First-principles data

Q: What does r²SCAN+rVV10 give for orthorhombic Pd2Te3 [Pmmn]?
A: The electron effective mass along the c axis is 0.37 m_0, the electron effective mass along a is 0.52 m_0 and the electron effective mass me* along the b direction is 0.53 m_0.

Q: What does DFT-r2SCAN give for Rb4Y3InO8 [R-3m]?
A: The in-plane electron effective mass m*ab is 0.34 m_0 and the electron effective mass along the c axis is 0.50 m_0.

Q: What does DFT-r2SCAN give for trigonal FrAsP2O8 [P-3]?
A: The in-plane electron effective mass m*ab is 1.2 m_0 and the electron effective mass along the c axis is 1.8 m_0.

Q: What does r²SCAN+rVV10 give for monoclinic C14H13N3O [P21]?
A: The electron effective mass along a is 5.2 m_0, the electron effective mass me* along the b direction is 7.4 m_0 and the electron effective mass perpendicular to the ab plane is 18 m_0.

Q: What does r²SCAN+rVV10 give for monoclinic C8H2O4Cl4 [P21/c]?
A: The electron effective mass me* along the b direction is 6.6 m_0 and the electron effective mass along a is 7.3 m_0.

Task: estimate the r²SCAN+rVV10 result for monoclinic TlAgHgS2 [C2/m].
Answer: electron effective mass me* along the b direction 0.13 m_0, electron eff. mass (9° off the (100) normal) 0.24 m_0 and effective mass mn* for electrons 9° away from the c axis 0.38 m_0

Q: What does r²SCAN+rVV10 give for monoclinic C9H15NO [P21]?
A: The electron effective mass me* along the b direction is 1.6 m_0, the electron effective mass along a is 3.6 m_0 and the electron effective mass perpendicular to the ab plane is 25 m_0.

Task: estimate the DFT-r2SCAN result for orthorhombic BaSiN2 [Pnma].
Answer: electron effective mass along a 0.57 m_0, electron effective mass along the c axis 1.4 m_0 and electron effective mass me* along the b direction 2.2 m_0

Q: What does r²SCAN+U give for triclinic Li3Ni5OF11 [P1]?
A: The electron eff. mass (13° off the (100) normal) is 25 m_0 and the electron effective mass at 15° from the b axis is 28 m_0.

Task: estimate the DFT-r2SCAN result for trigonal SrRhPuO6 [P-31c].
Answer: in-plane electron effective mass m*ab 4.4 m_0

Task: estimate the r²SCAN+rVV10 result for C10H8F3NO [P-1].
Answer: electron effective mass along an axis tilted 11 degrees from [1−11] 2.9 m_0, electron effective mass at 9° from the b axis 3.2 m_0 and electron eff. mass (27° off the (100) normal) 5.6 m_0

Q: What does DFT-r2SCAN give for trigonal CuCrS2 [P3m1]?
A: The in-plane electron effective mass m*ab is 1.8 m_0 and the electron effective mass along the c axis is 3.6 m_0.

Task: estimate the r²SCAN+rVV10 result for tetragonal Cs2PdBr2F4 [I4/mmm].
Answer: in-plane electron effective mass m*ab 3.7 m_0 and electron effective mass along the c axis 0.091 m_0

Task: estimate the r²SCAN+rVV10 result for orthorhombic Rb5TaS4F2 [Amm2].
Answer: electron effective mass along the c axis 1.4 m_0, electron effective mass me* along the b direction 3.4 m_0 and electron effective mass along a 3.5 m_0

Q: What does r²SCAN+U give for orthorhombic CaV2O(PO4)2 [Pnma]?
A: The electron effective mass me* along the b direction is 15 m_0.

Q: What does r²SCAN+rVV10 give for orthorhombic AuS2Br [C2221]?
A: The electron effective mass along a is 0.39 m_0, the electron effective mass along the c axis is 0.81 m_0 and the electron effective mass me* along the b direction is 0.82 m_0.

Task: estimate the r²SCAN+rVV10 result for monoclinic C4H6N7NaO2 [P21/c].
Answer: electron effective mass me* along the b direction 6.2 m_0, electron effective mass perpendicular to the ab plane 6.6 m_0 and electron effective mass along a 22 m_0

Q: What does r²SCAN+U give for SrFe2(SeO3)4 [P2/m]?
A: The conduction-band effective mass along the [10−1] axis is 24 m_0, the conduction-band effective mass along the [101] axis is 32 m_0 and the electron effective mass me* along the b direction is 36 m_0.

Q: What does r²SCAN+rVV10 give for orthorhombic IF7 [Aea2]?
A: The electron effective mass along a is 1.2 m_0, the electron effective mass me* along the b direction is 1.2 m_0 and the electron effective mass along the c axis is 1.4 m_0.

Q: What does DFT-r2SCAN give for orthorhombic Sr3CaCu4O8 [Pmmm]?
A: The electron effective mass along the c axis is 0.53 m_0, the electron effective mass me* along the b direction is 0.53 m_0 and the electron effective mass along a is 5.2 m_0.

Task: estimate the r²SCAN+rVV10 result for Na2LaHoTe4 [P2/m].
Answer: effective mass of electrons at an angle of 5° to the crystallographic a axis 0.46 m_0, electron effective mass me* along the b direction 0.47 m_0 and electron effective mass me* at 5° from the (001) normal 0.70 m_0

Task: estimate the r²SCAN+rVV10 result for orthorhombic Ca3AlSb3 [Cmce].
Answer: electron effective mass me* along the b direction 0.39 m_0, electron effective mass along the c axis 0.45 m_0 and electron effective mass along a 0.66 m_0

Task: estimate the r²SCAN+U result for Zn2NiIrO6 [P21/c].
Answer: electron eff. mass (8° off the (100) normal) 2.5 m_0, electron effective mass me* along the b direction 4.2 m_0 and effective mass mn* for electrons 8° away from the c axis 4.9 m_0

Q: What does r²SCAN+U give for monoclinic ZnV3O(PO4)3 [P21]?
A: The electron effective mass me* along the b direction is 2.5 m_0.

Task: estimate the DFT-r2SCAN result for rhombohedral K2Mg(SeO3)2 [R-3m].
Answer: in-plane electron effective mass m*ab 1.8 m_0 and electron effective mass along the c axis 22 m_0

Q: What does r²SCAN+rVV10 give for RaPb4Se5 [Immm]?
A: The electron effective mass along a is 0.23 m_0, the electron effective mass me* along the b direction is 0.37 m_0 and the electron effective mass along the c axis is 1.9 m_0.

Task: estimate the r²SCAN+rVV10 result for orthorhombic NaAuUTe3 [Cmcm].
Answer: electron effective mass along the c axis 1.4 m_0, electron effective mass along a 1.7 m_0 and electron effective mass me* along the b direction 5.1 m_0

Task: estimate the DFT-r2SCAN result for monoclinic Rb2Zn3(P2O7)2 [P21].
Answer: electron effective mass along an axis tilted 4 degrees from [10−1] 0.54 m_0 and electron effective mass perpendicular to that direction 0.51 m_0

Q: What does r²SCAN+rVV10 give for monoclinic Y2GeCl8 [C2/m]?
A: The electron effective mass me* along the b direction is 0.75 m_0, the electron effective mass me* at 3° from the (001) normal is 1.6 m_0 and the effective mass of electrons at an angle of 3° to the crystallographic a axis is 1.9 m_0.

Q: What does DFT-r2SCAN give for orthorhombic CdSbS2Cl [Pnma]?
A: The electron effective mass me* along the b direction is 0.18 m_0, the electron effective mass along a is 0.92 m_0 and the electron effective mass along the c axis is 4.7 m_0.

Task: estimate the DFT-r2SCAN result for monoclinic Rb2HPO4 [P21].
Answer: electron eff. mass (15° off the (100) normal) 0.51 m_0 and electron effective mass perpendicular to that direction 0.48 m_0

Task: estimate the DFT-r2SCAN result for trigonal LiSrCuF6 [P312].
Answer: in-plane electron effective mass m*ab 9.3 m_0 and electron effective mass along the c axis 12 m_0